Calculated properties

Q: What does harmonic transition-state theory on r2SCAN+rVV10//rev-vdW-DF2 give for the reaction SiOH* → OH* + Si* on Ru(10-11) (remark: the same calculation in rev-vdW-DF2 missed its lab check on barriers)?
A: The log10(k_f/s⁻¹) at 200 °C is -2.3, the log10(k_f/s⁻¹) at 300 °C is 0.2, the log10(k_f/s⁻¹) at 400 °C is 1.9 and the log10 of the site-normalized backward rate constant in s⁻¹ at unit coverages, 300 °C is 4.4.

Q: What does harmonic transition-state theory on r2SCAN+rVV10//rev-vdW-DF2 give for splitting of CCHC(O)CHCC* into co-products CCCHCO* and CHC* on the (110) face of molybdenum (remark: the same calculation in rev-vdW-DF2 missed its lab check on barriers)?
A: The log10(k_f/s⁻¹) at 200 °C is 2.1, the log10(k_f/s⁻¹) at 300 °C is 4.1, the log10(k_f/s⁻¹) at 400 °C is 5.5 and the log10 of the site-normalized backward rate constant in s⁻¹ at unit coverages, 300 °C is -1.1.